Simulation summary

SiBrI2* dissociation to SiI2* and Br* on C54-phase TiSi2(131) with mixed Si/Ti termination (indexed with a < b < c); r2SCAN+rVV10//rev-vdW-DF2 (remark: the same calculation in rev-vdW-DF2 missed its lab check); activation barrier relative to the adsorbed reactant 0.18 eV
Al(N(CH3)2)Cl_ads → Al(N(CH3)2)_ads + Cl_ads on Al3Ti(110) (Al termination); r2SCAN+rVV10//rev-vdW-DF2 (remark: the same calculation in rev-vdW-DF2 missed its lab check; the top lies below the separated reactants or products); activation barrier relative to the adsorbed reactant 0.97 eV
the reaction HCN* → CH* + N* on Ir(111); rev-vdW-DF2 (remark: this method missed its lab check); activation barrier relative to the adsorbed reactant 0.86 eV; apparent activation barrier, referenced to the gas-phase reactant -0.56 eV
detachment of CH3NC(CH3)NCH2 from the Co adatom of Co(CH3NC(CH3)NCH2)* on Co(0001), with CH3NC(CH3)NCH2 remaining on the surface; rev-vdW-DF2 (remark: this method missed its lab check); activation barrier relative to the adsorbed reactant 0.54 eV
COH(ads) → OH(ads) + C(ads) on mixed-terminated (Al/Rh) RhAl(110); rev-vdW-DF2 (remark: this method missed its lab check); activation barrier relative to the adsorbed reactant 0.99 eV
reaction tmm* → CH2C(CH)CH2* + H* on Si-terminated tetragonal MoSi2(112), tmm: trimethylenemethane; rev-vdW-DF2 (remark: this method missed its lab check); activation barrier relative to the adsorbed reactant 1.25 eV
the reaction Ru(CH3CH)* → Ru* + CH3CH* on Ru(10-11); RPBE//rev-vdW-DF2 (remark: an earlier saddle may be higher); activation barrier relative to the adsorbed reactant 0.43 eV
reaction Mo(cyclo[CCHCHCHCH])(Cp)* → Mo(Cp)* + cyclo[CCHCHCHCH]* on Mo(111); optB88-vdW//rev-vdW-DF2 (remark: the same calculation in rev-vdW-DF2 missed its lab check); activation barrier relative to the adsorbed reactant 0.75 eV